Computed values

When orthorhombic Tb3GaO6 (space group Cmc21) is calculated with DFT (r2SCAN), the refractive index for light polarized along the a axis is 1.967, the index of refraction for b-polarized light is 1.962 and the refractive index for polarisation parallel to the c-axis is 1.999.

We ran r2SCAN and r2SCAN+rVV10 on tetragonal MgHgTe2 (space group I-42d) and found that its n_o is 2.754 and its refractive index for polarisation parallel to the c-axis is 2.776.

We ran DFT (r2SCAN) on chalcopyrite LiInSe2 and found that its n_o is 2.293 and its refractive index for polarisation parallel to the c-axis is 2.362. As measured, LiInSe2 (Pna21) has a refractive index of 2.2566 (single crystal, at 10000 nm, greatest principal value, as-grown crystal, n_Z) and a refractive index of 2.6035 (single crystal, at 500 nm, greatest principal value, as-grown crystal, n_Z).

We ran DFT (r2SCAN) on tetragonal SrMgSi2P4 (space group I-4) and found that its n_o is 3.049 and its refractive index for polarisation parallel to the c-axis is 2.873.

We ran DFT (r2SCAN) on BeCN2 (space group Cm) and found that its refractive index for light polarized at θ = 75° from z and φ = 0° from x is 1.638, its refractive index for light polarized at θ = 15° from z and φ = 180° from x is 2.127 and its index of refraction for b-polarized light is 2.247.

When monoclinic C8H4O4Sn (space group C2) is calculated with r2SCAN and r2SCAN+rVV10, the index of refraction for b-polarized light is 1.744, the refractive index for light polarized at θ = 17° from z and φ = 180° from x is 1.763 and the refractive index for light polarized at θ = 73° from z and φ = 0° from x is 1.980.

When tetragonal ZnTiN2 (space group I-42d) is calculated with DFT (r2SCAN), the n_o is 2.689 and the refractive index for polarisation parallel to the c-axis is 2.784.

When hexagonal Nd3CuSiS7 (space group P63) is calculated with DFT (r2SCAN), the n_o is 2.628 and the refractive index for polarisation parallel to the c-axis is 2.557.